Calculated properties

1. K₂GeSe₃ in P1̄, no. 2, F at the Se position, site 2i at 0.37 0.81 0.92: r2SCAN+rVV10 with HSE06 band edges unpaired electrons (charge +1) 0.00, unpaired electrons (charge 0) 1, unpaired electrons (charge -1) 0.00